DFT results

Calculations on ordered In0.25Al0.75P0.25As0.75 (space group #25) (uniaxial [001] strain of -2.4%, laterally clamped) with DFT (PBEsol) yield a calculated minimum direct energy gap of 1.185 eV.

With rev-vdW-DF2, we obtain for ordered In0.25Al0.75P0.75Sb0.25 (space group #25) a calculated minimum direct energy gap of 0.919 eV.

Calculations on ordered BCl0.5Br2.5 (space group #6) with DSH yield a calculated minimum direct energy gap of 7.575 eV.

Calculations on C2H5Cl (space group P21/c) (at 1 GPa) with DFT (LDA) yield a calculated minimum direct energy gap of 5.183 eV.

With hybrid DFT (HSE06), we obtain for NaCaLuH6 (space group P-6) a calculated minimum direct energy gap of 4.796 eV and a harmonic mean of the directional hole effective masses of 1.384 m_e.

With hybrid DFT (HSE06), we obtain for Sc3CuSiSe7 (space group #173) a calculated minimum direct energy gap of 2.158 eV.

Calculations on C8H12S4 (space group #2) with optB86b-vdW yield a calculated minimum direct energy gap of 1.546 eV.

Calculations on stannite Cu2HgSiTe4 with GW (G0W0 from r2SCAN) yield a calculated minimum direct energy gap of 0.662 eV.

Calculations on Pb3HgTe4 (space group #1) with hybrid DFT (HSE06) yield a calculated minimum direct energy gap of 1.219 eV.

Calculations on ordered CdSn0.5Si0.5P2 (space group #82) with hybrid DFT (HSE06) yield a calculated minimum direct energy gap of 2.021 eV and a harmonic mean of the directional hole effective masses of 0.332 m_e.

With ωB97X, we obtain for Cd2Hg2SSe3 (space group P3m1) a calculated minimum direct energy gap of 4.724 eV.

Calculations on In6TaVO8 (space group #25) (+0.8% equibiaxial strain in (001)) with DFT (PBEsol) yield a calculated minimum direct energy gap of 1.263 eV.

Calculations on AuS2Cl (space group #20) with DD-r2SCANH yield a calculated minimum direct energy gap of 2.047 eV and a median energy of optical excitations of 3.581 eV.

Calculations on PbTi2SiO6 (space group #225) (external pressure of 8 GPa) with hybrid DFT (HSE06) yield a calculated minimum direct energy gap of 2.599 eV.

Calculations on CsLaOTe (space group #160) with WC yield a calculated minimum direct energy gap of 0.805 eV.

With DD-r2SCANH, we obtain for C4H5N3O2 (space group P1) (+2% uniaxial strain along [010], other dimensions held) a calculated minimum direct energy gap of 5.126 eV.